DFT results

Compound & Symmetry & Method & Intraband plasma frequency [eV] & Square root of the mean-square Fermi velocity [×10⁵ m/s] & Product of electrical resistivity ρ and carrier mean free path λ [×10⁻¹⁶ Ω m²] & min. plasma freq. [eV] & Maximum Drude plasma frequency [eV] & Product of bulk resistivity and mean free path (ρ$_{0λ}$) along the optimal axis [×10⁻¹⁶ Ω m²] \\
\hline
AuPd$_2$Zn$_5$ & I4/mmm & r²SCAN & 6.92 & 9.63 & 10.8 & 6.44 & 7.14 & 9.96 \\
AlCaCu$_4$ & Cmmm & r²SCAN & 6.78 & 7.70 & 9.09 & 5.53 & 7.62 & 7.35 \\